Task: estimate the N12 result for Hf6RhSn2 [P-62m].
Answer: D(E) averaged from about 0.4 eV below to about 0.4 eV above EF 0.794 states/eV per atom

Task: estimate the LDA result for neutral v_Sn (site 3 of 4) in Y3Sn7 intermetallic [#65] (30-atom host supercell).
Answer: D(E) averaged from about 0.4 eV below to about 0.4 eV above EF 0.411 states/eV per atom

Q: What does AM05 give for the scandium manganese iron boride ScMnFeB2 [#119]?
A: The D(E) averaged from about 0.4 eV below to about 0.4 eV above EF is 0.672 states/eV per atom, the spin polarization near EF is 22.85 % and the maximum spin magnetic moment on a single atom is 1.352 Bohr magnetons.

Q: What does HSE06 give for Bi_Ge in scandium germanide Sc2Ge [#129] (site fraction 1/8)?
A: The D(E) averaged from about 0.4 eV below to about 0.4 eV above EF is 0.429 states/eV per atom.

Task: estimate the PBEsol result for neutral N_i in ScNb2Rh9 intermetallic [#123] (48-atom host supercell).
Answer: D(E) averaged from about 0.4 eV below to about 0.4 eV above EF 0.681 states/eV per atom

Task: estimate the r2SCAN result for Cl_Te in lanthanum iridium telluride La6IrTe2 [#157] (site fraction 1/6).
Answer: D(E) averaged from about 0.4 eV below to about 0.4 eV above EF 0.962 states/eV per atom

Q: What does LDA give for neutral Si_Au (5-fold site) in yttrium gold aluminum silicide YAu2Al4Si [#129] (32-atom host supercell)?
A: The D(E) averaged from about 0.4 eV below to about 0.4 eV above EF is 0.316 states/eV per atom.

Q: What does r2SCAN give for CoNi2Cu2 intermetallic [#164]?
A: The D(E) averaged from about 0.4 eV below to about 0.4 eV above EF is 0.773 states/eV per atom, the spin polarization near EF is -62.78 % and the maximum spin magnetic moment on a single atom is 1.994 Bohr magnetons.

Q: What does PBEsol give for neutral v_Mo in YZrMo4 intermetallic [#216] (24-atom host supercell)?
A: The D(E) averaged from about 0.4 eV below to about 0.4 eV above EF is 1.003 states/eV per atom.

Task: estimate the PBEsol result for Ti6AlSn intermetallic [#164].
Answer: D(E) averaged from about 0.4 eV below to about 0.4 eV above EF 1.094 states/eV per atom

Task: estimate the r2SCAN+D3(BJ) result for S substituting for O in La3AlO [Pm-3m] (1 in 8).
Answer: D(E) averaged from about 0.4 eV below to about 0.4 eV above EF 0.654 states/eV per atom

Task: estimate the r2SCAN+SOC result for neutral Va_V (site 1 of 5) in V14MoIr intermetallic [#123] (32-atom host supercell).
Answer: D(E) averaged from about 0.4 eV below to about 0.4 eV above EF 1.239 states/eV per atom

Q: What does PBEsol give for Mo6NiGa intermetallic [#200]?
A: The D(E) averaged from about 0.4 eV below to about 0.4 eV above EF is 0.774 states/eV per atom.

Q: What does r2SCAN give for Si_As in barium copper arsenide BaCu4As2 [#166] (site fraction 1/8)?
A: The D(E) averaged from about 0.4 eV below to about 0.4 eV above EF is 0.270 states/eV per atom.

Q: What does PBEsol+D3(BJ) give for SnAu2InBi [P3m1]?
A: The D(E) averaged from about 0.4 eV below to about 0.4 eV above EF is 0.410 states/eV per atom.

Task: estimate the r2SCAN result for Heusler Co2GaMn.
Answer: D(E) averaged from about 0.4 eV below to about 0.4 eV above EF 0.784 states/eV per atom, spin polarization near EF 8.88 % and maximum spin magnetic moment on a single atom 3.016 Bohr magnetons
In the lab, it shows an ordered moment of 3 μB (L21, for Mn).

Task: estimate the HSE06 result for neutral v_Hf (8-fold site) in Hf5Pt3 intermetallic [#193] (32-atom host supercell).
Answer: D(E) averaged from about 0.4 eV below to about 0.4 eV above EF 0.526 states/eV per atom

Task: estimate the PBEsol result for Pb_Cr (site 1 of 2) in Cr2GeMnTe6 [#146] (site fraction 1/6).
Answer: D(E) averaged from about 0.4 eV below to about 0.4 eV above EF 0.464 states/eV per atom, spin polarization near EF 25.66 %, net magnetic moment of the simulation cell (spin only) 23.34 Bohr magnetons and maximum spin magnetic moment on a single atom 3.369 Bohr magnetons

Q: What does BEEF-vdW give for the magnesium manganese indium selenide MgMnIn4Se8 [#160] (remark: not the ground state)?
A: The D(E) averaged from about 0.4 eV below to about 0.4 eV above EF is 0.133 states/eV per atom, the spin polarization near EF is 80.56 % and the maximum spin magnetic moment on a single atom is 4.307 Bohr magnetons.

Task: estimate the r2SCAN+SOC result for the lanthanum rhodium germanide LaRh4Ge2 [#136].
Answer: D(E) averaged from about 0.4 eV below to about 0.4 eV above EF 0.652 states/eV per atom

Task: estimate the r2SCAN result for Cd_Ga in Fe3Ga intermetallic [#223] (site fraction 1/8).
Answer: D(E) averaged from about 0.4 eV below to about 0.4 eV above EF 0.557 states/eV per atom, spin polarization near EF -33.20 %, net magnetic moment of the simulation cell (spin only) 59.04 Bohr magnetons and maximum spin magnetic moment on a single atom 2.612 Bohr magnetons

Q: What does BEEF-vdW give for MoMnNi14 intermetallic [#123]?
A: The D(E) averaged from about 0.4 eV below to about 0.4 eV above EF is 1.429 states/eV per atom, the spin polarization near EF is -27.79 % and the maximum spin magnetic moment on a single atom is 3.284 Bohr magnetons.

Task: estimate the HSE06 result for a neutral Ta vacancy in ZrTaIr6 [P4/mmm] (32-atom cell).
Answer: D(E) averaged from about 0.4 eV below to about 0.4 eV above EF 0.530 states/eV per atom

Q: What does r2SCAN give for Ga_Cu (site 1 of 2) in luzonite AsCu3S4 (site fraction 1/12)?
A: The D(E) averaged from about 0.4 eV below to about 0.4 eV above EF is 0.277 states/eV per atom.

Task: estimate the HSE06 result for Sc2Ir2O7 [Fd-3m].
Answer: D(E) averaged from about 0.4 eV below to about 0.4 eV above EF 0.370 states/eV per atom

Q: What does HSE03+SOC give for VPt12Pd3 [P4/mmm]?
A: The D(E) averaged from about 0.4 eV below to about 0.4 eV above EF is 1.008 states/eV per atom.

Task: estimate the r2SCAN result for F4O3Pu4S [#121] (remark: doubtful).
Answer: D(E) averaged from about 0.4 eV below to about 0.4 eV above EF 0.830 states/eV per atom and spin polarization near EF 100 %

Q: What does r2SCAN give for TiTaMo2 intermetallic [#123]?
A: The D(E) averaged from about 0.4 eV below to about 0.4 eV above EF is 1.181 states/eV per atom.

Task: estimate the HSEsol result for neutral Ta_Sn (site 2 of 2) in ordered TaSnS3.5Se0.5 [#156] (48-atom host supercell).
Answer: D(E) averaged from about 0.4 eV below to about 0.4 eV above EF 0.293 states/eV per atom

Q: What does SOGGA11 give for Sr2Ca3Pd2 intermetallic [#2]?
A: The D(E) averaged from about 0.4 eV below to about 0.4 eV above EF is 0.588 states/eV per atom.

Task: estimate the optB88-vdW result for Cd_Ga (4-fold site) in Sr2ZnGa3Al4 intermetallic [#115] (site fraction 1/12).
Answer: D(E) averaged from about 0.4 eV below to about 0.4 eV above EF 0.261 states/eV per atom

Task: estimate the r2SCAN result for BiGe2SbTe6 [#8].
Answer: D(E) averaged from about 0.4 eV below to about 0.4 eV above EF 0.335 states/eV per atom